Computed values

With PBEsol on HSE06 geometries, we obtain for the aluminum-titanium pair (AlMg–TiMg) in rock-salt magnesium oxide (charge +1, spin 1, about C2v symmetry, nucleus: Mg with 6 O at 2.09 to 2.30 Å, 2.98 Å from the atom with the most spin, mean of 2 alike) (remark: the isotropic part lacks core polarization) a ²⁵Mg isotropic hyperfine coupling constant of -0.36 MHz and an axial component b of the ²⁵Mg hyperfine tensor (A_∥ = A_iso + 2b) of -0.22 MHz.

Calculations on Mg on Hf's site next to Ti on Hf's site in HfO2 (Pca21) (charge -1, spin 1/2, about C1 symmetry, nucleus: Mg with 7 O at 2.08 to 2.46 Å, part of the defect, 2.08 Å from the atom with the most spin) with DD-PBE0 on HSE06 geometries (remark: this charge is never the stable one; the electron may be partly the host's own; the isotropic part lacks core polarization) yield a ²⁵Mg isotropic hyperfine coupling constant of 2.88 MHz and an axial component b of the ²⁵Mg hyperfine tensor (A_∥ = A_iso + 2b) of -0.25 MHz.